Calculated properties

Calculations on PuOI (space group P4/nmm) with DFT (PBEsol) (remark: doubtful) yield a calculated band gap E<sub>g</sub> of 0.00 eV.